the aqueous cleavage of the Ge-Ge bond of GeH3-GeH3 (a cluster model of germanium) by water, 3 further explicit waters, in pure water, an alternative to the lowest path found, direct path with no adduct by ωB97M-V/C-PCM//B3LYP-D4 (remark: this method missed its lab check; ωB97M-V's barriers for Ge and SiGe are far above those from measured etch rates) → ΔG‡(25 °C, largest rise from reactants or any earlier minimum) 181.3 kJ mol⁻¹
reaction IrO(chd)* → Ir(chd)* + O* on Ir(211), chd: 1,3-cyclohexadiene by harmonic transition-state theory on rev-vdW-DF2 (remark: this method missed its lab check on barriers; the saddle has no imaginary mode on a rigid slab) → log10(k<sub>1</sub>/s⁻¹), forward step, T = 200 °C 9.4, log10(k<sub>1</sub>/s⁻¹), forward step, T = 300 °C 10.0, log10(k<sub>1</sub>/s⁻¹), forward step, T = 400 °C 10.4, log10 of the reverse rate coefficient in s⁻¹ per surface site at 300 °C, for unit coverages of the reacting species 1.4
bare Co(0001), reaction [C5H7O2]* + Hf(NMe2)4 → NMe2* + [C5H7O2]Hf(NMe2)3* (Hf(NMe2)4 = tetrakis(dimethylamido)hafnium) at a full inhibitor layer of acetylacetone (enol) (bound by Hacac → C5H7O2* + ½ H2; 2.7 per nm²), 1.47 nm² cell, gas at 10 Pa by transition-state theory on r²SCAN+rVV10 (remark: not checked against measurements; a higher saddle may lie on the way; an unconfirmed saddle; with estimated vibrations) → log10(ν / s⁻¹) of the reaction out of the adsorbed state at 250 °C 9.9, log10(k/s⁻¹) from the adsorbed state at 250 °C -17.9
amorphous InGaZnO4 (cooled at 3 K/ps), O atom (bonded to 2 In and 2 Zn at 2.03 to 2.14 Å), defect-free, quenched sample 1 by r²SCAN with semicore states (remark: such values missed their lab check; a learned potential made the glass; the sign means little, as η is near 1) → ¹⁷O C_Q 1.44 MHz
adsorbed SiF<sub>2</sub>I<sub>2</sub> on the Ni-terminated (100) surface of δ-Ni<sub>2</sub>Si (axis convention b < a < c) by rev-vdW-DF2 → ΔZPE of adsorption 0.01 eV, net Bader charge of the adsorbate 0.12 e, Δφ on adsorption at 1.05 nm² per adsorbate -0.59 eV, upper end of the adsorbate's harmonic vibrational spectrum 915 cm^-1
amorphous In-Ga-Zn oxide (In:Ga:Zn = 2:1:1), Zn atom (bonded to 5 O at 2.00 to 2.27 Å), defect-free, quenched sample 2 by LAK on r²SCAN geometries (remark: such values missed their lab check; a learned potential made the glass) → ⁶⁷Zn quadrupole coupling constant (C_Q) -20.7 MHz
beta-Si3N4 [P63/m], As on Si's site, net spin 1 μB at charge 0 and 0 μB at charge -1, in a metastable form at charge -1 by HSE06 (remark: one charge is never the lowest (negative U); one vibration describes it poorly; such values missed their lab check) → Huang-Rhys parameter for charge state 0, from the relaxed geometry of charge state -1 36, effective phonon frequency ħΩ for charge state 0 in the 0/-1 configuration coordinate diagram 36 meV, Huang-Rhys parameter for charge state -1, from the relaxed geometry of charge state 0 33, effective phonon frequency ħΩ for charge state -1 in the 0/-1 configuration coordinate diagram 34 meV, photoluminescence linewidth at 0 K for recombination of a conduction-band electron with the defect in charge state 0 0.47 eV, PL FWHM (0 K, hole capture, initial charge -1) 0.56 eV
InP (F-43m) with Ge on 3.12% of the P sites (6.1×10²⁰ cm⁻³), periodic array of neutral dopants, at the undoped r2SCAN+rVV10 lattice, no spin-orbit coupling by LAK on r²SCAN geometries (remark: not checked against measurements) → fraction of spectral weight remaining in the unfolded band at the Fermi surface (FS) 64 %, Ge character of the band at the Fermi surface 14 %, replaced-atom character of the undoped band at the Fermi surface 2.3 %
gaseous Cu(acac)2, name: bis(acetylacetonato)copper by ωB97X-D3(BJ) → zero-point energy correction 6.192 eV
o-phase HfO<sub>2</sub>(100) on an amorphous SiO<sub>2</sub> layer, Hf atom (bonded to 7 O at 2.03 to 2.24 Å; 6.3 Å into the orthorhombic HfO2 from the interface) in a stack by HSE06 ΔSCF (remark: atoms' shifts narrowly missed their lab check; one small model of the interface; the frozen core made Hf's shifts 21% too large in test molecules) → Hf 4f binding energy shift with respect to the average peak position within the orthorhombic HfO<sub>2</sub> 0.08 eV
amorphous Al2O3 with 7.2 OH per nm², Cl atom (bonded to Al; accepting 2 H bonds from O) of intact adsorbed AlMe2Cl, coverage 0.90 per nm² by PBEsol ΔSCF on r²SCAN+rVV10 geometries (remark: its lab check passed, but had no case like this; one small patch, and a learned potential made the glass; the surface is metastable, as it has a lower form; a bond of the surface opens) → Cl 2p3/2 core-level binding energy (CLBE, from the surface's pre-adsorption vacuum level, aligned to one measured peak) 203.95 eV
bare W(110), reaction Hf(NEtMe)4 → C12H31HfN4* + H* (by C-H scission; Hf(NEtMe)4 = tetrakis(ethylmethylamido)hafnium) at a full inhibitor layer of aniline (bound by aniline → C6H6N* + ½ H2; 2.0 per nm²), 1.48 nm² cell by optB88-vdW//r²SCAN+rVV10 (remark: not checked against measurements; an unconfirmed saddle) → TS energy relative to separated reactants -0.70 eV, activation barrier from the adsorbed state 0.59 eV, inhibitor-induced shift in transition-state energy (inhibited minus uninhibited surface, each at its best site) 2.02 eV